With r²SCAN+rVV10, we obtain for Mg<sub>3</sub>KCs<sub>4</sub>Br<sub>12</sub> [Im-3m] a theoretical energy band gap of 0.0 eV.